tetragonal MgTi5Al4 (space group P4/m) by r²SCAN -> net magnetic moment μ 0.00 μ_B/atom
Lu4Cu3Ag (space group Im-3m), (111) surface by r²SCAN -> γ_surf 1.41 J m⁻²
rhombohedral BaGe6 (space group R-3m) by r2SCAN+rVV10 -> density ρ 5.48 g/cm3, E_hull (compound itself excluded from the hull) 73 meV atom⁻¹, E_coh 4.00 eV/atom, DOS at the Fermi level 0.05 per eV per atom
tetragonal Zn2SnSiP4 (space group I-4), (101) face by r²SCAN (remark: may be polar) -> γ_surf 1.06 J m⁻²
orthorhombic CdTi2O5 (space group Cmcm) by r²SCAN -> shear elastic modulus 52 GPa, Young's modulus 142 GPa
trigonal Na4Mg2Sn6B9N9Se16 (space group P3m1) by HSE -> calculated bandgap 1.03 eV
tetragonal Ba8Hf6O19 (space group P4/mmm) by r²SCAN -> shear elastic modulus 77 GPa, Young's modulus 193 GPa
KNdTe2 (space group R-3m) by the study of doping limits (r2SCAN, against HSE06's band edges) -> p-type doping limit above the VBM -0.04 eV, depth of the n-type pinning level below the bottom of the conduction band -0.61 eV
tetragonal Ca3CdO4 (space group I4/mmm) by HSE -> calculated direct band gap 4.09 eV, calculated electronic band gap Eg with SOC included 3.25 eV, density ρ 4.54 g/cm3, E_hull (compound itself excluded from the hull) 0 meV atom⁻¹
hexagonal Sr3Ca2Pb3 (space group P63/mcm), (11-22) face by r²SCAN -> γ_surf 0.53 J m⁻²
tetragonal Ni6Zn2C (space group P4/mmm) by r²SCAN (remark: the magnetic order is undecided) -> net magnetic moment μ 0.00 μ_B/atom
trigonal Mg2Nb2C (space group P-3m1) by r²SCAN -> shear elastic modulus 63 GPa, Young's modulus 156 GPa